Computed values

Hf<sub>3</sub>TiPt<sub>6</sub> intermetallic (space group Amm2, no. 38), +1% biaxial strain parallel to (001), zero out-of-plane strain | r²SCAN | N(E) within ~0.2 eV of E<sub>F</sub>: 0.476 states/eV per atom | E<sub>strained</sub> − E<sub>unstrained</sub>: 4.732 meV per atom | mean in-plane stress (negative in compression): 4.472 GPa
Mg2AgAl (space group P63/mmc) | WC | N(E) within ~0.2 eV of E<sub>F</sub>: 0.296 states/eV per atom
Pt<sub>2</sub>NiSi<sub>3</sub> (platinum nickel silicide) (space group R3m, no. 160), -2% isotropic strain within the (11-20) plane | LDA | N(E) within ~0.2 eV of E<sub>F</sub>: 0.408 states/eV per atom
W2Co2Ni3 (space group Cmmm) | r²SCAN | N(E) within ~0.2 eV of E<sub>F</sub>: 0.663 states/eV per atom | spin polarization P close to the Fermi level: -21.66 % | largest on-site spin moment: 1.998 Bohr magnetons
VCu intermetallic (space group P4/mmm, no. 123) | r²SCAN | N(E) within ~0.2 eV of E<sub>F</sub>: 1.185 states/eV per atom | average band velocity magnitude at E<sub>F</sub>: 3.798 10⁵ m/s
PtPdSi2 (space group Pmc21) | LAK | N(E) within ~0.2 eV of E<sub>F</sub>: 0.250 states/eV per atom
rhombohedral arsenic, at 0.5 gigapascals | rev-vdW-DF2 | N(E) within ~0.2 eV of E<sub>F</sub>: 0.070 states/eV per atom
W<sub>3</sub>Pt<sub>2</sub> intermetallic (space group P6<sub>3</sub>/mmc, no. 194) | r²SCAN | N(E) within ~0.2 eV of E<sub>F</sub>: 1.058 states/eV per atom